With HSE06+D3(BJ), we obtain for Hf2TiS5Se [Cm, No. 8] (+3% axial strain in the [100] direction) a calculated Eg (direct) of 1.154 eV, an energy relative to the unstrained structure of 2.304 meV atom⁻¹ and an axial stress under uniaxial loading (tensile positive) of 1.118 GPa.
Calculations on Ba2AlTaO6 [Fm-3m, No. 225] with TASK yield a calculated bandgap energy of 4.7 eV.
With DFT (r2SCAN), we obtain for NbSn [P213, No. 198] a cell length a of 5.446 Å, a volumetric mass density of 8.702 g cm⁻³ and a mean distance to the closest neighbouring atom of 2.764 Å.
Calculations on TiSi5C6 [P3m1, No. 156] with DFT (r2SCAN) yield a cell volume per atom of 11 Å^3/atom.